PET-OMat-S (machine-learned potential) run on PdPtSi2 [#31] finished: formation energy = -0.61 eV per atom
PBEsol run on PbRuFe2 [#225] finished: magnetic moment = 1.48 Bohr magnetons per atom
PET-OMat-S (machine-learned potential) run on Fe2CaPAs(1 0 0) [#107], film thickness 5.9 Å finished: surface energy per unit area = 1.44 J/m²
PBEsol run on TiPbBr6 [#146], 2D form, 1L finished: EA = 5.31 eV